Computed values

At the GGA-PBEsol level, Fe2BiAsO6 [R3] (+2% biaxial strain in the (0001) plane) (remark: doubtful) shows an E(ε) − E(0) of 7.417 meV/atom.
According to LDA, Cs2SiF6 [Fm-3m] (-1% uniaxial strain along [111]) has an E(ε) − E(0) of 0.160 meV/atom and a uniaxial stress (+ tensile, − compressive) of -0.284 GPa.
According to MEAM (force field), Co2Pd [P-3m1] ((0001) in-plane biaxial strain of +0.75%) has an E(ε) − E(0) of 1.459 meV/atom and a mean in-plane stress σ∥ (positive = tensile) of 2.455 GPa.
At the GFN1-xTB (tight binding) level, InGaN2 [Pmn21] ((001) in-plane biaxial strain of +2%) shows an E(ε) − E(0) of 6.286 meV/atom and a mean in-plane stress σ∥ (positive = tensile) of 3.272 GPa.
At the MACE-MPA-0+D3(BJ) (machine-learned potential) level, a sheet of Ge2PtS3Se3 (+2% biaxial strain in its plane) shows an E(ε) − E(0) of 8.807 meV/atom and a mean in-plane stress (σxx + σyy)/2 (negative in compression) of 1.880 N/m.
At the PET-MAD-S 1.6 (machine-learned potential) level, LaYAl2O6 [R32] (-1% uniaxial deformation along [0001]) shows an E(ε) − E(0) of 1.202 meV/atom and a uniaxial stress (+ tensile, − compressive) of -3.678 GPa.
According to r²SCAN, rock salt LiF ((001) in-plane biaxial strain of +0.5%) has an E(ε) − E(0) of -0.008 meV/atom and a mean in-plane stress σ∥ (positive = tensile) of 0.745 GPa.
At the non-SCC DFTB (tight binding) level, SiO2 [I41/amd] (-2.4% uniaxial strain along [100]) shows an E(ε) − E(0) of 8.171 meV/atom and a uniaxial stress (+ tensile, − compressive) of -13.70 GPa.
At the PET-MAD-S 1.6 (machine-learned potential) level, LaAlO3 [I4/mcm] (-1.5% uniaxial strain along [001]) shows an E(ε) − E(0) of 1.985 meV/atom and a uniaxial stress (+ tensile, − compressive) of -4.088 GPa.
At the GGA-PBEsol level, Zn2InAlO5 [P63/mmc] ((0001) in-plane biaxial strain of -1%) shows an E(ε) − E(0) of 1.995 meV/atom and a mean in-plane stress σ∥ (positive = tensile) of -2.882 GPa.
According to rigid-ion Morse (force field), Ba2TiSnO6 [P4/mmm] (-0.75% uniaxial deformation along [100]) has an E(ε) − E(0) of 0.432 meV/atom and a uniaxial stress (+ tensile, − compressive) of -1.381 GPa.
At the CHGNet 0.3.0 (machine-learned potential) level, MgCdS2 [P3m1] (-3% uniaxial strain along [11-20]) shows an E(ε) − E(0) of 1.800 meV/atom and a uniaxial stress (+ tensile, − compressive) of -0.873 GPa.